When Sn4SbP2 (R-3m) is calculated with r2SCAN+rVV10, the nearest neighbours (Sn–P) is 2.71 Å and the nearest neighbours (Sn–Sb) is 2.99 Å.

We ran r²SCAN on tetragonal SnRh$_4$TiMg$_2$ (P4/mmm, no. 123) and found that its nearest neighbours (Mg–Rh) is 2.66 Å, its nearest neighbours (Ti–Rh) is 2.66 Å and its nearest neighbours (Rh–Sn) is 2.72 Å.

When NiPt9Al2 (P4/mmm) is calculated with r²SCAN, the nearest neighbours (Pt–Al) is 2.73 Å, the nearest neighbours (Ni–Pt) is 2.74 Å and the nearest neighbours (Pt–Pt) is 2.74 Å.

We ran r²SCAN on orthorhombic AuPt (Cmmm, no. 65) and found that its nearest neighbours (Au–Au) is 2.79 Å and its nearest neighbours (Pt–Pt) is 2.79 Å.

When monoclinic Pd$_3$CoLa$_6$ (P2$_1$/c, no. 14) is calculated with r²SCAN, the nearest neighbours (La–Co) is 2.61 Å and the nearest neighbours (La–Pd) is 2.90 Å.

We ran r2SCAN+U on Ba2NpMoO6 (C2/m) and found that its nearest neighbours (Mo–O) is 2.12 Å, its nearest neighbours (Np–O) is 2.12 Å and its nearest neighbours (Ba–O) is 2.82 Å.

We ran r²SCAN on monoclinic Ga$_6$IrCa$_2$ (C2/m, no. 12) and found that its nearest neighbours (Ir–Ga) is 2.53 Å and its nearest neighbours (Ca–Ga) is 3.02 Å.

When CaAu2Zn2 (I4/mmm) is calculated with r²SCAN, the nearest neighbours (Zn–Zn) is 2.43 Å, the nearest neighbours (Au–Zn) is 2.58 Å and the nearest neighbours (Ca–Au) is 3.27 Å.

When EuCdBi2 (I4/mmm) is calculated with r2SCAN+rVV10, the nearest neighbours (Cd–Bi) is 3.06 Å, the nearest neighbours (Bi–Bi) is 3.26 Å and the nearest neighbours (Eu–Bi) is 3.39 Å.

When rhombohedral Pu$_3$ThK$_4$S$_8$ (R-3m, no. 166) is calculated with r2SCAN+rVV10, the nearest neighbours (Th–S) is 2.80 Å, the nearest neighbours (Pu–S) is 2.83 Å and the nearest neighbours (K–S) is 3.19 Å.

When orthorhombic Ti$_3$ZrSr$_4$O$_{12}$ (Pmmm, no. 47) is calculated with r²SCAN, the nearest neighbours (Ti–O) is 1.93 Å, the nearest neighbours (Zr–O) is 1.99 Å and the nearest neighbours (Sr–O) is 2.68 Å.

When RbBrCl6 (C2/m) is calculated with r2SCAN+rVV10, the nearest neighbours (Cl–Cl) is 2.04 Å, the nearest neighbours (Br–Cl) is 2.40 Å and the nearest neighbours (Rb–Cl) is 3.28 Å.